Calculated properties

When CsLi₂UBr₆ [C2/c] is calculated with r2SCAN+U, the band centre from the valence band top (filled shells, Br 4p) is -3.25 eV.

When Sr₂NiPtIn₄ [Amm2] is calculated with r2SCAN meta-GGA, the shear modulus is 29.8 GPa, the Young's modulus is 75.9 GPa, the Poisson ratio is 0.27, the density is 7.66 g/cm³, the hydrostatic bulk modulus is 52.4 GPa and the universal anisotropy index is 0.72.

When Ba₂Mg₄InSn₃ [P4̄m2] is calculated with r2SCAN meta-GGA, the nearest neighbours (Mg–Sn) is 2.84 Å, the nearest neighbours (Mg–In) is 2.95 Å and the nearest neighbours (Ba–Sn) is 3.72 Å.

When Y3FeB7 [Cmcm] is calculated with r2SCAN meta-GGA, the shear modulus is 150 GPa, the Young's modulus is 347 GPa, the Poisson ratio is 0.16, the density is 5.30 g/cm³, the hydrostatic bulk modulus is 169 GPa and the universal anisotropy index is 0.05.

We ran r2SCAN meta-GGA on Sr₂Pt₃Zn₄ [Cmce] and found that its permittivity at 633 nm (ε1) is -4.1 and its permittivity at 633 nm (ε2) is 16.

We ran r2SCAN meta-GGA on V₄Mo₂Al₃C₃ [C2/c] and found that its mean Bader charge (V) is 1.06 e, its mean Bader charge (Mo) is 0.31 e, its mean Bader charge (Al) is 0.03 e and its mean Bader charge (C) is -1.65 e.

When Cu11Mg4O15 [Pmm2] is calculated with r2SCAN+U, the formation energy is -1.38 eV/atom.

We ran r2SCAN meta-GGA on Pd₃PtAl₃Si [R3] and found that its field gradient Vzz (Pd) is -1.16 ×10²¹ V/m², its field gradient's asymmetry (Pd) is 0.99, its quadrupole coupling size (Pd) is 18.5 MHz, its highest NQR line (Pd) is 4.91 MHz, its field gradient Vzz (Al) is -1.43 ×10²¹ V/m² and its field gradient's asymmetry (Al) is 0.53.

When BaNbAsO₆ [P312] is calculated with r2SCAN shifted to the HSE06 gap, the refractive index at 589 nm (across c) is 2.01 and the refractive index at 589 nm (along c) is 1.90.

We ran r2SCAN meta-GGA on Ti₂VMo₃ [Cmmm] and found that its resistivity times mean free path along worst axis is 7.01 ×10⁻¹⁶ Ω m².

When Fe₂Pd₃ [Cmcm] is calculated with r2SCAN meta-GGA (remark: metallic, and in good metals electrons carry most of the heat), the bulk over shear modulus is 3.98, the longitudinal sound speed is 4.76 km/s, the transverse sound speed is 2.07 km/s, the mean sound speed is 2.33 km/s, the Debye temperature is 287 K and the minimum lattice thermal conductivity is 0.85 W/(m K).

We ran r2SCAN meta-GGA on ScMgPdGa [F-43m] and found that its volume is 17.4 Å³/atom.